## non-crystalline Si$_{18.9}$Al$_{18.1}$O$_{59.2}$N$_{3.8}$
r2SCAN with HSE06's shift results
remark: a learned potential made the glass
calculated E$_{Tauc}$: 5.997 eV
refractive index n at λ = 633 nm: 1.577

## non-crystalline germanium-silicon-arsenic-selenium-sulfur (22 at.% Ge, 16 at.% Si, 11 at.% As, 7.7 at.% Se and 43.4 at.% S)
a learned potential results
dens.: 2.921 g cm⁻³
atom density: 36.153 atoms/nm³
average CN: 2.847